Calculated properties

Within LDA, the (100) surface of Nb2AsP [Imm2] (10.0 Å film) is found to have a γ$_{surf}$ of 2.83 J/m². A neutral missing Si atom (next to 1 Ge, 1 Si and 4 Ti) in HfTiSi$_{3}$Ge [Cm, #8] (24-atom cell) was studied in BLYP, where its D(E) averaged from about 0.4 eV below to about 0.4 eV above E$_{F}$ equals 0.315 states/eV per atom. a (100)-oriented AgCu$_{2}$Sn surface [Pmn2$_{1}$, #31] (6.7 Å film) was studied in PBEsol, where its average nearest-neighbor distance ⟨d$_{NN}$⟩ equals 2.679 Å, its distance between the top and bottom atomic planes of the slab equals 4.877 Å and its minimum distance between any two atoms equals 2.632 Å. a (10$\bar{1}$0)-oriented Al$_{6}$As$_{5}$P surface [P31m, #157] (12.0 Å film) was studied in PBE, where its γ$_{surf}$ equals 0.65 J/m². Within r²SCAN, InGa2AlS6 [R3] is found to have a volume per atom of 18.9 A^3/atom. NbWSe4 [P-6m2] was studied in GFN1-xTB (tight binding), where its D(E) averaged from about 0.4 eV below to about 0.4 eV above E$_{F}$ equals 0.548 states/eV per atom. a (11$\bar{2}$0)-oriented CdZnO$_{2}$ surface [R3m, #160] (6.9 Å film) was studied in r²SCAN, where its γ$_{surf}$ equals 0.83 J/m². A F-on-O substitution (next to 3 In and 1 Zn) in MgZnIn$_{4}$O$_{8}$ [F$\bar{4}$3m, #216] (3.12% F) was studied in r²SCAN, where its unit cell dimension a equals 8.980 Å, its average distance from the impurity site to the 4 nearest atoms equals 2.330 Å and its per-atom volume change ΔV/V$_{0}$ equals 1.095 %.